First-principles data

Formula, Space group, Theory, Calculated density [g cm⁻³], Cohesion energy [eV per atom], D(EF) [per eV per atom]
NaPd₃H, "Pm-3m, #221", r2SCAN+rVV10, 8.84, 3.48, 0.65